| crystal | space group | system | functional | remark | result |
|---|---|---|---|---|---|
| gaseous SiH2 | - | name: silylene | PBE0-D3(BJ)//ωB97X-D3(BJ) | this method's mean absolute error is over its lab check's limit | adiabatic electron affinity Eea 1.24 eV |
| antipolar orthorhombic (Pbca) Hf0.5Zr0.5O2 with S on 3.12% of the anion sites | - | stress-free, Hf16Zr16O62S2 SQS supercell, one configuration | PBEsol | not checked against measurements | energy difference from the polar Pca2_1 phase, E − E(Pca2_1) -20.5 meV per formula unit |
| the gas-phase reaction SbH2(iBu) → SbH2 + iBu | - | - | a collision-limit estimate on ωB97M(2)//PBE0-D3(BJ) | not checked against measurements | upper-limit estimate of log10(k∞ / s⁻¹) at T = 200 °C -7.0; upper-limit estimate of log10(k∞ / s⁻¹) at T = 300 °C -2.5; upper-limit estimate of log10(k∞ / s⁻¹) at T = 400 °C 0.7 |
| Si(100)-(2×1), with one H on each dimer atom | - | etch step H2O2(g) → H2O (near the surface, with no covalent bond to it) + O (on its neighbour Si and a further Si), with the surface's Si-Si parted (the first reaction of H2O2 near the Ge-Si back bond of (*Si)2(*SiH)GeH; Ge in place of the reacting Si atom), 1.18 nm² cell | transition-state theory on r²SCAN+rVV10 | this method missed its lab check on barriers; another bond may react more easily | log10(rate/s⁻¹) per free site, from the gas at 1 Torr and 25 °C -5.5; log10(rate/s⁻¹) per free site, from the gas at 1 Torr and 250 °C -2.2; log10(rate/s⁻¹) per free site, from the gas at 1 Torr and 600 °C -0.2; log10 of the rate coefficient in s⁻¹ for crossing the activation barrier from the adsorbed state, 25 °C 0.2; log10 of the rate coefficient in s⁻¹ for crossing the activation barrier from the adsorbed state, 250 °C 5.2; log10 of the rate coefficient in s⁻¹ for crossing the activation barrier from the adsorbed state, 600 °C 7.9 |
| reaction Rh(CH2CHCHCH2)Cp(g) + 9/2 N2H4(g) → Rh(s) + 9 HCN(g) + 10 H2(g) | - | - | rev-vdW-DF2 | this method missed its lab check, putting depositions too far uphill | ΔE_elec of reaction 9.46 eV; reaction free energy ΔG(T = 200 °C, pi = 1 bar for each gas) -2.31 eV; reaction free energy ΔG(T = 300 °C, pi = 1 bar for each gas) -4.20 eV; reaction free energy ΔG(T = 400 °C, pi = 1 bar for each gas) -6.12 eV |
| NH2/NH-terminated amorphous Si3N4 (4.3 NH2/nm², 4.3 NH/nm²) | - | HfCl4 adsorbed on a full inhibitor layer of methanesulfonic acid (bound by MeSO3H + NH2* → CH3SO3* + NH3; 3.4 per nm²), 1.16 nm² supercell | transition-state theory on optB88-vdW//r²SCAN+rVV10 | not checked against measurements; one patch of a glass that a learned potential made; the slab has a lower form; with estimated vibrations | Arrhenius activation energy of molecular desorption at 250 °C 1.40 eV; log10 of the first-order rate constant for molecular desorption in s⁻¹ at 150 °C 1.1; log10 of the first-order rate constant for molecular desorption in s⁻¹ at 250 °C 4.3; log10 of the first-order rate constant for molecular desorption in s⁻¹ at 350 °C 6.4 |
| H loss from cyclic CH2CH2CH2CHCH* to cyclic CH2CH2CHCHCH* and adsorbed H on Si-terminated CoSi2(111) | - | - | rev-vdW-DF2 | this method missed its lab check | transition-state energy relative to the adsorbed reactant 0.74 eV; Ea,app (from the gas-phase reactant) -0.03 eV |
| H3PO4-induced splitting of the Si–N bond in a water-solvated silicon nitride cluster (SiF3-NH2) | - | 3 added explicit waters, c(etchant) = 1 mol/L, along the associative path | ωB97M-V/SMD//B3LYP-D4 | this method missed its lab check | electronic energy of the reactant complex relative to the isolated reactants -28.8 kJ mol⁻¹; electronic energy of intermediate 1 (adduct) referenced to the infinitely separated reactants -55.3 kJ mol⁻¹; second-step (H transfer) transition-state electronic energy relative to the reactants at infinite separation -49.7 kJ mol⁻¹; electronic energy of the second reaction intermediate (adduct) measured from the reactants at infinite separation -111.4 kJ mol⁻¹; electronic energy at the third saddle point (forming Si···O bond) with the separated reactants taken as zero -89.1 kJ mol⁻¹; third-intermediate (adduct) electronic energy relative to the reactants at infinite separation -140.6 kJ mol⁻¹ |
| rock-salt TaC | Fm-3m | - | PBEsol | not checked against measurements; the phonons aren't converged | ρλ at constant λ 6.94 ×10⁻¹⁶ Ω m² |
| Cu at a (11-22)[1-100] STGB in hcp Ru | - | Ru-site substitution, solute areal density 4.23 nm⁻² | r2SCAN | - | nearest-neighbour Cu–Ru spacing (minimum) 2.51 Å; Bader charge of the Cu solute 0.07 e; expansion normal to the boundary relative to the clean boundary -0.04 Å |
| Al(C2H5)3I adsorbed on θ-CuAl2(001) with Al termination | - | - | RPBE//rev-vdW-DF2 | the same calculation in rev-vdW-DF2 missed its lab check | formation energy ΔEf with respect to solid aluminum and gaseous CH4, HI and H2 3.52 eV |
| gaseous MoCl3(OMe) | - | name: trichloro(methoxo)molybdenum | B2GP-PLYP-D3(BJ)//ωB97X-D3(BJ) | not checked against measurements | vertical ionization potential 8.11 eV; adiabatic ionization potential 7.84 eV; EA (vertical) 1.26 eV; adiabatic electron affinity Eea 2.24 eV; negative-ion vertical detachment energy 3.08 eV |
| N_O in amorphous Ga-Zn oxide (Ga:Zn = 1:2) | - | O site with d(O–Ga) = 1.85 Å and d(O–Zn) = 1.97, 2.02, 2.12 Å in the defect-free cell | r2SCAN | a learned potential made the glass; not checked against measurements, and a related check on crystals missed; one site in one model | (+/−) thermodynamic transition level above the valence band edge 0.64 eV |
| a-InGaZnO4 at a low density of 5.53 g/cm³ | - | O atom (bonded to 1 In, 1 Ga and 2 Zn; 3.02 Å from the defect) at interstitial H (charge -1; as H on metal; nearest metals Zn at 1.8 Å, In at 1.9 Å, Zn at 2.5 Å, Ga at 2.8 Å and In at 3.1 Å) | LAK on r²SCAN geometries | such values missed their lab check; a learned potential made the glass; usually not the lowest form at this charge | C_Q(¹⁷O) -2.12 MHz |
| beryllium-doped wurtzite ZnO (25% of cation sites) | - | 0 GPa, one Zn36Be12O48 quasirandom supercell, lowest of the unconstrained ferroelectric switching paths found, 48 formula units | LDA | not checked against measurements | barrier height for polarization switching 54.2 meV per formula unit |
| monoclinic hafnium oxide | - | N–Si defect pair (N_i–Si_Hf), charge -1, at a 4-fold site of O, C1 symmetry, atom: the defect's N, with 1 O, 1 Si and 2 Hf as neighbours | r2SCAN | - | highest local vibrational mode (LVM) frequency with only this atom allowed to move 763 cm⁻¹; Einstein-oscillator wavenumber ν̃_E for one atom vibrating along its second-stiffest axis in an otherwise rigid lattice 716 cm⁻¹; single-atom vibrational frequency in the softest direction with all other atoms frozen 361 cm⁻¹ |
| pristine W(110) | - | benzotriazole adsorbed, 1.13 nm² supercell | transition-state theory on optB88-vdW//r²SCAN+rVV10 | not checked against measurements | Arrhenius activation energy of molecular desorption at 250 °C 3.48 eV; log10 of the first-order rate constant for molecular desorption in s⁻¹ at 150 °C -21.7; log10 of the first-order rate constant for molecular desorption in s⁻¹ at 250 °C -13.7; log10 of the first-order rate constant for molecular desorption in s⁻¹ at 350 °C -8.4; log10 of the first-order rate constant for molecular desorption in s⁻¹ at 450 °C -4.5 |
| bond-breaking step that turns adsorbed CH3CO into adsorbed CH3C plus oxygen adatom on Al/Co-terminated CoAl(110) | - | - | r²SCAN+rVV10//rev-vdW-DF2 | not checked against measurements; the slab's lower magnetic state isn't used | reaction energy relative to isolated adsorbed species, without coadsorbate interactions -0.82 eV |
| lithium fluoride | Fm-3m | cleavage along the (110) plane, stepped cut, 3.99 × 5.64 Å cell | PBEsol on rescaled r²SCAN geometries | not checked against measurements | relaxed cleavage energy (sum over both faces, most stable structure found in r2SCAN) 1.204 J m⁻² |
| H2O/2OH defect from one additional water molecule in amorphous In-Ga-Zn-O (cation composition 1:3:2) | - | at a site beside a void where it rests at charge 0 as two hydroxyls, with O bonded to Zn at 1.94 Å, In at 2.14 Å, Zn at 2.39 Å, and O bonded to Zn at 2.04 Å, In at 2.18 Å, In at 2.42 Å, Fermi level at the conduction band minimum, against water vapour | HISS | a learned potential made the glass; not checked against measurements, and a related check on crystals missed; without dispersion; one site in one model | charged-state formation energy (q = 0) -1.03 eV |
| Pca2₁ ZrO2 with 6.25% Ge on the cation sites | - | (001) epitaxial film, -1% biaxial strain, alloy modeled by one Zr30Ge2O64 SQS | PBEsol | not checked against measurements | tr(ε^S)/3 (static, relative) 26.5; κ along the surface normal of the film (static, fixed strain) 30.4; average high-frequency dielectric constant ε∞ 5.47; low-frequency dielectric constant along [100], the long axis, at constant strain 21.0; b-axis static k value at fixed strain 28.0; εcc(0) at fixed strain, c being the polar axis 30.4 |
| free pair of neutral sodium and tin atoms | - | lowest state identified, atoms colliding head-on, vs. initial relative kinetic energy | scalar-relativistic Hartree-Fock | not checked against measurements | r_min at 1 eV 2.157 Å; r_min at 3 eV 1.935 Å; r_min at 10 eV 1.591 Å; r_min at 30 eV 1.281 Å; r_min at 100 eV 0.999 Å; r_min at 300 eV 0.752 Å |
| aqueous half-reaction [Cu(C2H4NO2)2(H2O)] + e⁻ ⇌ [Cu(C2H4NO2)2]⁻ + H2O | - | ligand, in any protonation state: glycinate | ωB97M-V/SMD//B3LYP-D4 with 12 explicit outer waters | the method's mean absolute error on like measurements is 0.19 V | standard reduction potential vs. SHE -0.23 V |
| pristine Cu(111) | - | reaction CH3S* → CH3* + S* at a full inhibitor layer of methanethiol (bound by MeSH → CH3S* + ½ H2; 6.1 per nm²), 1.48 nm² supercell | transition-state theory on optB88-vdW//r²SCAN+rVV10 | r2SCAN+rVV10 missed its lab check on layers' densities and losses; other bonds change too; the products may lie far above their lowest places | base-10 logarithm of the reverse rate coefficient in s⁻¹ at 250 °C 6.9 |